Calculated properties

Formula & Symmetry & Case & Functional & E$_{strained}$ − E$_{unstrained}$ [meV per atom] & avg. in-plane stress (+ = tension) [GPa] \\
\hline
NiAgCu$_{2}$ & P2 & +3% biaxial strain in the (001) plane & EAM (force field) & 11.77 & 4.338 \\